{"compound": "oxygen on a monolayer of Cu on Ir(111) at -2% strain", "method": "HSE06 (VASP, free layers: 2, layers: 4)", "Ead of O at 1/4 ML coverage [eV]": -1.36, "work function change at 1/4 ML [eV]": 1.08}
{"compound": "oxygen adlayer on a Rh(111) slab strained by +1.5%", "method": "BEEF-vdW (VASP)", "Ead of O at 1/4 ML coverage [eV]": -1.70}
{"compound": "atomic oxygen on the Mo monolayer supported on Pt/Pd(111)", "method": "RPA (GPAW)", "Ead of O at 1/4 ML coverage [eV]": -4.12, "E_ads(O) from 1/4 to 1/2 ML [eV]": -4.30}
{"compound": "O* on -3.7%-strained Ir/Ir/Rh(111)", "method": "HSE06 (VASP, free layers: 2, k points: 12, layers: 4)", "Ead of O at 1/4 ML coverage [eV]": -1.53, "work function change at 1/4 ML [eV]": 0.65}
{"compound": "oxygen adlayer on a Pt(111) slab strained by -0.5%", "method": "the mean of r2SCAN and BEEF-vdW", "Ead of O at 1/4 ML coverage [eV]": -1.01, "E_ads(O) from 1/4 to 1/2 ML [eV]": -0.45, "incremental adsorption energy of O from 1/2 to 1 ML coverage [eV]": 0.7, "work function change at 1/4 ML [eV]": 0.11, "perpendicular O–substrate stretch at θ = 1/4 ML [cm⁻¹]": 464, "surface–subsurface layer swap energy with adsorbed O [eV/atom]": 0.00}
{"compound": "rhenium (0001) surface with adsorbed O atoms", "method": "BEEF-vdW (VASP, free layers: 2, k points: 12, layers: 4, spin orbit: False)", "Ead of O at 1/4 ML coverage [eV]": -3.46, "perpendicular O–substrate stretch at θ = 1/4 ML [cm⁻¹]": 526}
{"compound": "O on Co–Ni–Co(0001) under +1% strain", "method": "HSE06 (VASP)", "Ead of O at 1/4 ML coverage [eV]": -2.73, "work function change at 1/4 ML [eV]": 0.82}
{"compound": "O* on +0.6%-strained Ir/Ir/Pd(111)", "method": "HSE06 (VASP, free layers: 2, layers: 4)", "Ead of O at 1/4 ML coverage [eV]": -1.45, "work function change at 1/4 ML [eV]": 0.63}
{"compound": "O* on the Tc(0001)-supported Re monolayer with +1.8% applied strain", "method": "the mean of r2SCAN and BEEF-vdW", "Ead of O at 1/4 ML coverage [eV]": -3.59, "surface–subsurface layer swap energy with adsorbed O [eV/atom]": -0.21}
{"compound": "O on Ag–Au–Ag(111) under +2% strain", "method": "PET-MAD (a learned potential)", "Ead of O at 1/4 ML coverage [eV]": -1.51, "E_ads(O) from 1/4 to 1/2 ML [eV]": -0.35, "incremental adsorption energy of O from 1/2 to 1 ML coverage [eV]": 0.95, "perpendicular O–substrate stretch at θ = 1/4 ML [cm⁻¹]": 351}
{"compound": "oxygen adlayer on a Co(0001) slab strained by -4.5%", "method": "RPA (GPAW, k points: 12)", "Ead of O at 1/4 ML coverage [eV]": -2.53, "E_ads(O) from 1/4 to 1/2 ML [eV]": -0.82}
{"compound": "oxygen on the (111) face of iridium with a layer of ruthenium just beneath the top atomic layer", "method": "the mean of r2SCAN and BEEF-vdW", "Ead of O at 1/4 ML coverage [eV]": -1.46, "perpendicular O–substrate stretch at θ = 1/4 ML [cm⁻¹]": 496, "surface–subsurface layer swap energy with adsorbed O [eV/atom]": -0.19}
{"compound": "atomic oxygen on the Rh monolayer supported on Ru(0001)", "method": "BEEF-vdW (VASP, free layers: 2, k points: 12, layers: 4)", "Ead of O at 1/4 ML coverage [eV]": -1.73, "E_ads(O) from 1/4 to 1/2 ML [eV]": -1.10, "incremental adsorption energy of O from 1/2 to 1 ML coverage [eV]": -0.37}
{"compound": "oxygen adlayer on a Cu(111) slab strained by +2.7%", "method": "RPA (GPAW, free layers: 2, layers: 4)", "Ead of O at 1/4 ML coverage [eV]": -1.87, "E_ads(O) from 1/4 to 1/2 ML [eV]": -0.33}
{"compound": "oxygen on Mo(110) at -2% strain", "method": "r2SCAN (VASP, free layers: 2, k points: 12, layers: 4)", "Ead of O at 1/4 ML coverage [eV]": -4.39, "E_ads(O) from 1/4 to 1/2 ML [eV]": -4.04, "incremental adsorption energy of O from 1/2 to 1 ML coverage [eV]": -3.46}
{"compound": "oxygen adlayer on a W(110) slab strained by -3%", "method": "RPA (VASP)", "Ead of O at 1/4 ML coverage [eV]": -4.18}